First-principles data

At the DD-r²SCAN + one-dimensional multiphonon theory with HSE06 coupling level, Os_Ti in tetragonal strontium titanate (spin state with total moment 2 μB for defect charge +2 and 3 μB for defect charge +1) (remark: the carrier changes its orbital on the way; depends on the cell's size; may include a distortion of the host itself; other routes probably dominate; such values missed their lab check badly, and real capture can be far faster) shows a direct multiphonon capture cross-section at 300 K (electron capture at charge +2) of 3.9e-20 cm².
According to r²SCAN + one-dimensional multiphonon theory with HSE06 coupling, the As_Si–Cl_C complex in 4H-silicon carbide (hk configuration, Si(h) and C(k) sites, total magnetic moment 1 μ_B for q = +3 and 0 μ_B for q = +2) (remark: the pair isn't bound at some charges; the repulsion is overstated; such values missed their lab check badly, and real capture can be far faster) has a direct multiphonon capture cross-section at 300 K (hole capture at charge +2) of 2.9e-21 cm².